Calculated properties

Al4C4FeMnMo6 [Cm], +2.4% uniaxial strain parallel to [010]
functional: MACE-MPA-0 (machine-learned potential)
strain energy: 4.781 meV atom⁻¹
uniaxial stress σ (positive in tension): 5.052 GPa

Ca5Pt4 [C2/m], +0.75% biaxial strain in the (001) plane
functional: r²SCAN
strain energy: 0.625 meV atom⁻¹
average in-plane stress (tensile positive): 0.596 GPa